polar orthorhombic (Pca21) ZrO2 ((011) film at +1% biaxial strain, lowest unconstrained path found for polarization reversal in 32 formula units) was studied in r2SCAN+rVV10 (remark: not checked against measurements; the saddle is unconfirmed), where its activation barrier for ferroelectric switching equals 13.4 meV per formula unit. Within DFT (PBEsol), wurtzite GaN alloyed with Sr and Sn at 12.5% and 12.5% of the cation sites, respectively (stress-free, one Ga36Sr6Sn6N48 SQS, homogeneous ferroelectric reversal along the path through the layered-hexagonal nonpolar reference) (remark: not checked against measurements) is found to have an activation barrier for ferroelectric switching of 357.9 meV per formula unit, an energy of the polarization-reversed state with respect to the starting state, for a fixed dopant arrangement of -5.1 meV per formula unit and a spontaneous polarisation along c, taken as half the switched charge of 120.4 μC cm⁻². ZrO2:N,H in the polar Pca21 orthorhombic phase, 1.56% N and 1.56% H anion-site substitution (stress-free conditions, Zr32O62NH computational cell, concerted polarization reversal of the whole cell via the tetragonal state) was studied in DFT (LDA) (remark: not checked against measurements), where its activation barrier for ferroelectric switching equals 35.1 meV per formula unit, its energy of the polarization-reversed state with respect to the starting state, for a fixed dopant arrangement equals 2.3 meV per formula unit and its spontaneous polarisation along c, taken as half the switched charge equals 54.7 μC cm⁻². wurtzite ZnO with Al on 4.17% of the cation sites and compensating vacancies on 2.08% of the cation sites (stress-free, one quasi-random Zn45Al2O48 cell, uniform polarization reversal through the layered hexagonal structure) was studied in r2SCAN+rVV10 (remark: not checked against measurements), where its activation barrier for ferroelectric switching equals 94.5 meV per formula unit and its energy of the polarization-reversed state with respect to the starting state, for a fixed dopant arrangement equals 0.4 meV per formula unit. wurtzite GaN alloyed with Zn and Hf at 16.7% and 16.7% of the cation sites, respectively ((0001)-oriented film at -2% epitaxial strain, biaxial, one Ga32Zn8Hf8N48 special quasirandom structure, uniform switching through the hexagonal layered (h-BN-type) phase) was studied in DFT (LDA) (remark: not checked against measurements), where its activation barrier for ferroelectric switching equals 473.3 meV per formula unit, its energy of the polarization-reversed state with respect to the starting state, for a fixed dopant arrangement equals -3.9 meV per formula unit and its spontaneous polarisation along c, taken as half the switched charge equals 135.6 μC cm⁻². polar orthorhombic (Pca21) ZrO2 with Er on 6.25% of the cation sites and compensating vacancies on 1.56% of the O sites ((111) film at -2% biaxial strain, one quasi-random Zr30Er2O63 cell, uniform polarization reversal through the tetragonal structure) was studied in DFT (r2SCAN) (remark: not checked against measurements), where its activation barrier for ferroelectric switching equals 27.3 meV per formula unit, its energy of the polarization-reversed state with respect to the starting state, for a fixed dopant arrangement equals 13.6 meV per formula unit and its spontaneous polarisation along c, taken as half the switched charge equals 49.2 μC cm⁻². polar orthorhombic (Pca21) HfO2 with Ca on 6.25% of the cation sites and Nb on 12.5% of the cation sites (stress-free, one quasi-random Hf26Nb4Ca2O64 cell, uniform polarization reversal through the tetragonal structure) was studied in DFT (PBEsol) (remark: not checked against measurements; the tetragonal structure is distorted), where its activation barrier for ferroelectric switching equals 58.3 meV per formula unit, its energy of the polarization-reversed state with respect to the starting state, for a fixed dopant arrangement equals -16.0 meV per formula unit and its spontaneous polarisation along c, taken as half the switched charge equals 53.1 μC cm⁻². Within HSE06 on r2SCAN+rVV10 geometries, polar orthorhombic (Pca21) HfO2 with La on 6.25% of the cation sites and H on 3.12% of the anion sites (zero stress, single Hf30La2O62H2 SQS cell, homogeneous polarization switching with polar and spacer layers interchanged) (remark: not checked against measurements; may be too low, as this method's own top may lie elsewhere) is found to have an activation barrier for ferroelectric switching of 53.2 meV per formula unit. Within DFT (LDA), wurtzite GaN with Li on 8.33% of the cation sites and Zr on 16.7% of the cation sites (stress-free, one quasi-random Ga36Zr8Li4N48 cell, uniform polarization reversal through the layered hexagonal structure) (remark: not checked against measurements) is found to have an activation barrier for ferroelectric switching of 247.1 meV per formula unit, an energy of the polarization-reversed state with respect to the starting state, for a fixed dopant arrangement of 2.6 meV per formula unit and a spontaneous polarisation along c, taken as half the switched charge of 123.0 μC cm⁻². polar orthorhombic (Pca21) ZrO2 with V on 6.25% of the cation sites and N on 3.12% of the anion sites (cell relaxed to zero stress, single Zr30V2O62N2 SQS, all units switched together via the tetragonal structure) was studied in DFT (PBEsol) (remark: not checked against measurements), where its activation barrier for ferroelectric switching equals 46.3 meV per formula unit, its energy of the polarization-reversed state with respect to the starting state, for a fixed dopant arrangement equals 9.5 meV per formula unit and its spontaneous polarisation along c, taken as half the switched charge equals 49.9 μC cm⁻². Within DFT (PBEsol), polar Pca2₁ ZrO2 with cation-site fractions of 3.12% Y and 3.12% V (σ = 0, Zr30YVO64 SQS (one configuration), lowest path found for P reversal of 32 f.u., no constraint on the path) (remark: not checked against measurements) is found to have an activation barrier for ferroelectric switching of 17.4 meV per formula unit. Within DFT (r2SCAN), polar o-ZrO2 with 6.25% of the cations replaced by Sn ((111) film under 0% biaxial strain, one quasirandom Zr30Sn2O64 supercell, lowest of the unconstrained polarization-reversal paths found, 32 f.u. reversed) (remark: not checked against measurements) is found to have an activation barrier for ferroelectric switching of 33.4 meV per formula unit. the polar Pca2₁ phase of ZrO2 with 3.12 cat.% Zn and compensating vacancies on 1.56% of O sites ((111) film, -2% biaxial strain, Zr31ZnO63 SQS cell, homogeneous polarization switching with polar and spacer layers interchanged) was studied in DFT (PBEsol) (remark: not checked against measurements), where its activation barrier for ferroelectric switching equals 36.0 meV per formula unit, its energy of the polarization-reversed state with respect to the starting state, for a fixed dopant arrangement equals 27.3 meV per formula unit and its spontaneous polarisation along c, taken as half the switched charge equals 53.1 μC cm⁻². the polar Pca2₁ phase of Hf0.75Zr0.25O2 with 6.25 cat.% Ca and compensating vacancies on 3.12% of O sites (zero stress, single Hf23Zr7Ca2O62 SQS cell, homogeneous polarization switching with polar and spacer layers interchanged) was studied in DFT (r2SCAN) (remark: not checked against measurements), where its activation barrier for ferroelectric switching equals 63.0 meV per formula unit, its energy of the polarization-reversed state with respect to the starting state, for a fixed dopant arrangement equals 43.8 meV per formula unit and its spontaneous polarisation along c, taken as half the switched charge equals 44.6 μC cm⁻². polar orthorhombic (Pca21) HfO2 with Y on 6.25% of the cation sites and compensating vacancies on 1.56% of the O sites ((001) film at +3% biaxial strain, one quasi-random Hf30Y2O63 cell, lowest unconstrained path found for polarization reversal in 32 formula units) was studied in HSE06 on r2SCAN+rVV10 geometries (remark: not checked against measurements; the path passes a structure below both polar states; its saddle is one of uniform reversal), where its activation barrier for ferroelectric switching equals 13.7 meV per formula unit. wurtzite GaN alloyed with Li and Si at 8.33% and 16.7% of the cation sites, respectively (stress-free, one Ga36Si8Li4N48 SQS, homogeneous ferroelectric reversal along the path through the layered-hexagonal nonpolar reference) was studied in r2SCAN+rVV10 (remark: not checked against measurements), where its activation barrier for ferroelectric switching equals 478.1 meV per formula unit, its energy of the polarization-reversed state with respect to the starting state, for a fixed dopant arrangement equals -1.4 meV per formula unit and its spontaneous polarisation along c, taken as half the switched charge equals 139.2 μC cm⁻². Within DFT (LDA), wurtzite AlN alloyed with Zn and Zr at 8.33% and 8.33% of the cation sites, respectively ((0001) film under +3% biaxial strain, one quasirandom Al40Zn4Zr4N48 supercell, lowest of the unconstrained polarization-reversal paths found, 48 f.u. reversed) (remark: not checked against measurements) is found to have an activation barrier for ferroelectric switching of 64.5 meV per formula unit. polar o-HfO2 with 6.25% of the cations replaced by Sn ((001) film under +2% biaxial strain, one quasirandom Hf30Sn2O64 supercell, lowest of the unconstrained polarization-reversal paths found, 32 f.u. reversed) was studied in DFT (PBEsol) (remark: not checked against measurements; the path passes a structure below both polar states; its saddle is one of uniform reversal), where its activation barrier for ferroelectric switching equals 8.8 meV per formula unit. Within r2SCAN+rVV10, polar orthorhombic (Pca21) ZrO2 with Ce on 12.5% of the cation sites ((111) film at 0% biaxial strain, one quasi-random Zr28Ce4O64 cell, uniform polarization reversal through the tetragonal structure) (remark: not checked against measurements) is found to have an activation barrier for ferroelectric switching of 25.0 meV per formula unit, an energy of the polarization-reversed state with respect to the starting state, for a fixed dopant arrangement of 2.9 meV per formula unit, a spontaneous polarisation along c, taken as half the switched charge of 47.6 μC cm⁻² and a spontaneous polarization in the film thickness direction of 27.7 μC cm⁻². Within DFT (LDA), Mg-doped wurtzite BeO with Mg on 25% of cation sites (σ = 0, Be36Mg12O48 SQS (one configuration), lowest path found for P reversal of 48 f.u., no constraint on the path) (remark: not checked against measurements) is found to have an activation barrier for ferroelectric switching of 45.4 meV per formula unit. Within DFT (LDA), wurtzite GaN alloyed with Ca and Nb at 33.3% and 16.7% of the cation sites, respectively (stress-free, one Ga24Ca16Nb8N48 SQS, homogeneous ferroelectric reversal along the path through the layered-hexagonal nonpolar reference) (remark: not checked against measurements) is found to have an activation barrier for ferroelectric switching of 92.7 meV per formula unit, an energy of the polarization-reversed state with respect to the starting state, for a fixed dopant arrangement of -6.5 meV per formula unit and a spontaneous polarisation along c, taken as half the switched charge of 110.7 μC cm⁻². Within DFT (r2SCAN), the polar Pca2₁ phase of HfO2 with 6.25 cat.% Sr and compensating vacancies on 3.12% of O sites ((001) film, 0% biaxial strain, Hf30Sr2O62 SQS cell, homogeneous polarization switching with polar and spacer layers interchanged) (remark: not checked against measurements) is found to have an activation barrier for ferroelectric switching of 70.9 meV per formula unit, an energy of the polarization-reversed state with respect to the starting state, for a fixed dopant arrangement of 53.4 meV per formula unit and a spontaneous polarisation along c, taken as half the switched charge of 43.9 μC cm⁻². polar orthorhombic (Pca21) Hf0.75Zr0.25O2 with Ga on 12.5% of the cation sites and compensating vacancies on 3.12% of the O sites (stress-free, one quasi-random Hf21Zr7Ga4O62 cell, uniform polarization reversal with oxygen crossing the cation planes, through Pbcm) was studied in DFT (LDA) (remark: not checked against measurements; includes an atom's hop to another site), where its activation barrier for ferroelectric switching equals 145.6 meV per formula unit, its energy of the polarization-reversed state with respect to the starting state, for a fixed dopant arrangement equals 18.2 meV per formula unit and its spontaneous polarisation along c, taken as half the switched charge equals 75.8 μC cm⁻². Within HSE06 on r2SCAN+rVV10 geometries, ferroelectric Pca21-phase ZrO2 with uncompensated V_O (1.56% of O sites) ((111) film, in-plane strain -2% (biaxial), Zr32O63 cell, uniform P → −P path via the tetragonal structure) (remark: not checked against measurements) is found to have an activation barrier for ferroelectric switching of 26.9 meV per formula unit.